Crystal	Space group	Theory	Magnetic moment per atom [μB per atom]
Fe6RhPd12	R-3	r2SCAN meta-GGA	1.29
Sc8In2Ga	Immm	r2SCAN meta-GGA	0.45
Fe2SnCl6	C2/m	r2SCAN+U	0.00
SrLa8Co4	I4/m	r2SCAN meta-GGA	0.00